Calculated properties

formula & space group & system & theory & VBM depth below vacuum [eV] \\
\hline
WTeO6 & R-3 & (10-10) surface, 5.9 Å film & r2SCAN & 8.92 \\
ordered Hf0.8Zr0.2Se2 & C2/m & nanosheet, 1L nanosheet & PBE+D3(BJ) & 5.48 \\